DFT results

Crystal  Symmetry  System  Method  Remark  Substitution energy [eV]
In<sub>7</sub>AsSb<sub>6</sub>  Cm  Pb atom occupying an In lattice site (site 7 of 7), 1 in 21  LDA  doubtful: it includes the strain energy of another functional's geometry  0.9
Ti<sub>3</sub>Rh  Cmcm  Zr atom occupying a Ti lattice site (site 1 of 2), 1 in 24  PBEsol  -  0.5
Sn<sub>3</sub>GeO<sub>8</sub>  Pmmm  N atom occupying an O lattice site (site 4 of 4), 1 in 16  PBEsol+D3(BJ)  doubtful: it includes the strain energy of another functional's geometry  4.2
Sc<sub>2</sub>TiGa<sub>9</sub>  P4/mmm  Al atom occupying a Ga lattice site (site 4 of 4), 1 in 18  HSE06  -  0.0
TaW<sub>3</sub>MoN<sub>5</sub>  P3m1  O atom occupying a N lattice site (site 1 of 5), 1 in 20  r²SCAN  -  -0.1
Sc<sub>5</sub>Si<sub>2</sub>Te  Fmmm  Se atom occupying a Te lattice site, 1 in 4  HSE06  -  -0.2
Ag2ZnI4  Pmn21  Li substituting for Zn, 1 in 4  SevenNet-0 (machine-learned potential)  -  -0.7
La<sub>2</sub>Ag<sub>3</sub>InAl<sub>4</sub>  P-4m2  Mg atom occupying an Ag lattice site (5-fold site), 1 in 12  HSE06  -  0.7